Computed values

Q: What does rev-vdW-DF2 give for the elementary step SiIN(C(CH3)(NCH(CH3)2))(CH(CH3)2)* → SiN(C(CH3)(NCH(CH3)2))(CH(CH3)2)* + I* over CoSi2(111) with Si termination?
A: The d(Si–I) at the transition state for the bond being cleaved is 3.39 Å, the magnitude of the TS imaginary frequency with the slab atoms held fixed is 150 cm^-1, the q_ads(TS), net Bader charge is -0.56 e and the ZPE correction to the forward barrier is -0.01 eV.